{"formula": "P3 Si1 W1", "sg": "R3m", "case": "temperature: 300", "xc": "r²SCAN+rVV10", "isotopically pure average lattice thermal conductivity at 300 K (r2SCAN, BTE) [W/mK]": 67.27, "4ph scattering rate Γ_4ph normalised by the total rate for heat-carrying modes at 300 K (BTE with r2SCAN force constants) [%]": 6.0, "MFP below which phonons contribute 50% of κ_lat at 300 K (r²SCAN, BTE) [nm]": 187.9}
{"formula": "MgZn3", "sg": "Pm-3m", "xc": "r2SCAN", "average volume per atom [Å3/atom]": 15.7}
{"formula": "Ba2 O6 Sr1 Te1", "sg": "R-3", "xc": "HSE06", "calculated direct band gap [eV]": 5.54, "calculated electronic band gap Eg with SOC included [eV]": 5.38, "mass density [g/cm^3]": 6.15, "energy relative to the most stable decomposition products [meV atom⁻¹]": -42}
{"formula": "Cs4 Mg1 Sb2", "sg": "R-3m", "xc": "r²SCAN+rVV10", "mass density [g/cm^3]": 3.43, "energy relative to the most stable decomposition products [meV atom⁻¹]": 91, "cohesive energy per atom [eV atom⁻¹]": 2.07}
{"formula": "Al5 Nb2 Zn1", "sg": "P4/mmm", "case": "(112) face", "xc": "r2SCAN", "workfunction [eV]": 4.19}
{"formula": "Cd2 Te3 Zn1", "sg": "P4_2/mmc", "case": "(111) face", "xc": "r²SCAN+rVV10", "surface formation energy [J m-2]": 0.18}
{"formula": "In6 Mg1 Te7", "sg": "R-3", "xc": "r2SCAN", "magnetic moment [μB per atom]": 0.00}
{"formula": "Be13 Sn1 Te14", "sg": "P3m1", "xc": "r²SCAN+rVV10", "bulk modulus B0 [GPa]": 58}
{"formula": "GeSi2N4", "sg": "P21/m", "xc": "r2SCAN", "average volume per atom [Å3/atom]": 11.0}
{"formula": "In27 Rb8 Sb19", "sg": "P-4", "xc": "r²SCAN+rVV10", "magnetic moment [μB per atom]": 0.00}
{"formula": "Ir1 P1 Rh1", "sg": "F-43m", "xc": "r2SCAN", "average volume per atom [Å3/atom]": 14.1}
{"formula": "K4Sr3Bi(CO3)4SF3", "sg": "Pmm2", "xc": "r²SCAN with spin-orbit coupling", "valence-band-edge spin splitting calculated with r²SCAN [meV]": 150, "r²SCAN linear spin-splitting constant α_VBM [eV Å]": 2.01, "relative weight of the Rashba component in the r2SCAN valence-band-edge spin texture [%]": 53, "fraction of the valence-band-edge spin texture along a single axis (r2SCAN) [%]": 100, "overall single-axis fraction of the VBM spin texture (r2SCAN) [%]": 100}
{"formula": "F6 Ga1 In2 Li1", "sg": "Fm-3m", "xc": "HSE06", "calculated band gap [eV]": 3.80}
{"formula": "As4 Ga2 Mg1 Si1", "sg": "P222_1", "xc": "r²SCAN+rVV10", "shear modulus G [GPa]": 39, "Young's modulus [GPa]": 98}
{"formula": "Au3 Bi4 La3", "sg": "I-43d", "xc": "HSE06", "calculated band gap [eV]": 0.77}
{"formula": "Na4Ca(CN2)3", "sg": "Im-3m", "xc": "HSE06", "calculated direct band gap [eV]": 4.59}
{"formula": "silicon ditelluride (SiTe2)", "sg": "P2_1/c", "case": "temperature: 900, bands: hse06, carriers: electrons, doping: 19", "xc": "strained cells' stresses (r²SCAN)", "longitudinal modulus used as AMSET input [GPa]": 17}
{"formula": "AlRhO3", "sg": "C2/m", "xc": "r2SCAN", "average volume per atom [Å3/atom]": 10.6}
{"formula": "lithium metaborate (LiBO2)", "sg": "R-3m", "case": "gap: HSE06, wavelength: 589, thickness: 500", "xc": "r²SCAN with independent particles and HSE06's gap, at 589 nm", "n at 589 nm (for ħω < direct Eg)": 1.59, "birefringence Δn at 589 nm for a photon energy below the direct gap": 0.270}
{"formula": "SrGeN2", "sg": "P21/c", "xc": "HSE06", "calculated direct band gap [eV]": 4.01}
{"formula": "(C2H6)(CH4)(HCl)2(PBrF2)", "sg": "P1", "case": "(111) face", "xc": "r²SCAN+rVV10", "remark": "perhaps lowered by a distortion", "surface formation energy [J m-2]": 0.09}
{"formula": "chalcopyrite magnesium silicon phosphide", "case": "temperature: 300", "xc": "Boltzmann equation in r²SCAN+rVV10", "mean phonon thermal conductivity κph at 300 K calculated using r2SCAN with van der Waals corrections [W/mK]": 25.5, "lattice thermal conductivity along the least conductive direction at 300 K (BTE, r2SCAN) [W/mK]": 24.82, "κL anisotropy (max/min) at 300 K from the r²SCAN phonon BTE": 1.04, "mean relative phonon linewidth at 300 K (BTE, r2SCAN) [%]": 0.59, "off-diagonal fraction κOD/κL at 300 K (BTE, r2SCAN) [%]": 0.97}
{"formula": "O9 P2 Sb2 Tl2", "sg": "P-1", "xc": "r2SCAN", "E_f [eV atom⁻¹]": -1.81}
{"formula": "ordered Sn0.875Ge0.125O2", "sg": "Immm", "case": "(211) face", "xc": "r2SCAN", "surface formation energy [J m-2]": 1.58}